Computed values

Q: What does r2SCAN+rVV10 give for the reaction Hf(NMe2)4 → C8H23HfN4* + H* (by C-H scission; Hf(NMe2)4 = tetrakis(dimethylamido)hafnium) at a full inhibitor layer of bis(dimethylamino)dimethylsilane (bound by SiMe2(NMe2)2 → SiC6H17N2* + ½ H2; 2.0 per nm²), less one molecule per cell, on bare (110) face of molybdenum (1.54 nm² surface unit cell) (remark: an unconfirmed saddle; the inhibitors move aside, over an unknown barrier)?
A: The q_Bader of the reacting Mo atom at the transition state is 0.19 e, the q_Bader of the reacting C atom at the transition state is 0.17 e and the q_Bader of the reacting H atom at the transition state is -0.18 e.